Calculated properties

Gd6 Ni1 Te2 (P-62m); PBEsol; volumetric mass density 8.92 g/cm^3; energy above the lowest-energy combination of other phases -9 meV/atom; DOS at E_F 0.96 per eV per atom
Cs2 S3 Ti1 (Cmcm); r²SCAN; volumetric mass density 3.60 g/cm^3; energy above the lowest-energy combination of other phases -67 meV/atom; crystal binding energy relative to isolated atoms 4.12 eV/atom